lone molybdenum atom on copper (100) carrying 25% of a monolayer of chlorine / r2SCAN+rVV10 (remark: not checked against measurements; a lower route may have been missed; the added element's arrangement is assumed) / hopping diffusion barrier in the easiest direction 0.640 eV
lone Ru adatom on the Ag-alloyed W(110) surface, with Ag in 25% of top-layer sites / RPBE (remark: not checked against measurements; the added element's arrangement is assumed) / hopping diffusion barrier in the easiest direction 2.073 eV / barrier for exchange with a surface atom 1.309 eV